First-principles data

Crystal; Symmetry; Case; Functional; Result; experiment
LiFe6Ge6; P6/mmm; -; DFT-r2SCAN; "ρ 7.31 g/cm³; energy relative to competing phases 3 meV per atom; atomisation energy per atom 4.16 eV per atom; total DOS at the Fermi energy 0.41 per eV per atom"; LiFe6Ge6 (hexagonal, P6/mmm): density 7.21 g/cm³ (directly measured, not X-ray density)
L12 Pd3Ti; -; -; DFT-r2SCAN; "ρ 10.33 g/cm³; energy relative to competing phases 9 meV per atom; atomisation energy per atom 4.90 eV per atom; total DOS at the Fermi energy 0.30 per eV per atom"; -
Ba2NiO6Ru; P63/mmc, no. 194; -; DFT-r2SCAN; "ρ 6.72 g/cm³; energy relative to competing phases 73 meV per atom; atomisation energy per atom 5.18 eV per atom; total DOS at the Fermi energy 0.14 per eV per atom"; -
Cd9Nd11Rh4; Cmmm, no. 65; -; DFT-r2SCAN; "ρ 8.07 g/cm³; energy relative to competing phases -36 meV per atom; total DOS at the Fermi energy 0.62 per eV per atom"; -
AgAl2Y; R-3m, no. 166; -; DFT-r2SCAN; "ρ 5.34 g/cm³; energy relative to competing phases 18 meV per atom; atomisation energy per atom 4.00 eV per atom; total DOS at the Fermi energy 0.51 per eV per atom"; -
tetragonal thallium monosulfide; I4/mcm, no. 140; -; r2SCAN+rVV10; "ρ 7.59 g/cm³; energy relative to competing phases 0 meV per atom; atomisation energy per atom 3.02 eV per atom"; density 7.62 g/cm³ (tetragonal)
O10SnTi4; P-1, no. 2; -; DFT-r2SCAN; "ρ 4.83 g/cm³; energy relative to competing phases 30 meV per atom; atomisation energy per atom 6.36 eV per atom"; -
ZnTeO4; P2/c; -; r2SCAN+rVV10; "ρ 6.45 g/cm³; energy relative to competing phases -24 meV per atom; atomisation energy per atom 3.92 eV per atom"; -
fluorite-type Ga2Pt; -; -; DFT-r2SCAN; "ρ 10.62 g/cm³; energy relative to competing phases -44 meV per atom; atomisation energy per atom 4.41 eV per atom; total DOS at the Fermi energy 0.36 per eV per atom"; -
Ga2Se5; I4/m, no. 87; -; DFT-r2SCAN; "ρ 5.00 g/cm³; energy relative to competing phases 46 meV per atom; atomisation energy per atom 3.07 eV per atom"; -
Ba2S3Zn; Cmc21, no. 36; no spin; DFT-r2SCAN; "ρ 3.75 g/cm³; atomisation energy per atom 4.18 eV per atom"; Ba2S3Zn (orthorhombic, Pnma): density 4.52 g/cm³ (calculated from lattice parameters)
F3GeTl; P1, no. 1; -; DFT-r2SCAN; "ρ 5.35 g/cm³; energy relative to competing phases 89 meV per atom; atomisation energy per atom 3.85 eV per atom"; -